{"compound": "MoNbCN", "space_group": "P-6m2, hexagonal", "method": "r2SCAN", "calculated bandgap [eV]": 0.0}